Computed values

rev-vdW-DF2 run on atomic I adsorbed on Si-terminated C54-TiSi2(111) precovered with 10.3 Cl per nm², slab cell with a surface area of 1.36 nm² (remark: the surface itself rearranges; the layer rearranges into a higher form than its reference, and a lower one may exist; an adsorbed state may be short-lived; the layer has a lower arrangement that the search missed; may include a further rebuilding of the surface) finished: closest I(ads)–Si(surf) contact = 2.50 Å